We ran r2SCAN with semicore states on an In atom (bonded to 5 O at 2.07 to 2.26 Å) in low-density amorphous InGaZnO4 (5.24 g/cm³) (pristine structure from quench run 6) (remark: such values missed their lab check, which had only other elements; a learned potential made the glass) and found that its quadrupole coupling constant C_Q of ¹¹⁵In is 107 MHz.